Calculated properties

Formula & Space group & Case & Theory & Atomic volume [Å^3/atom] \\
\hline
AlBaHSi & P3m1, #156 & +1% biaxial strain parallel to (10-10) & DFT (PBE) & 21.4 \\
IrRuSi4 & P4/mmm, #123 & - & AM05 & 15.0 \\
HfMgN2 & I-42d, #122 & - & DFT (PBEsol) & 13.9 \\
CMoNNb & R3m, #160 & - & vdW-DF & 11.3 \\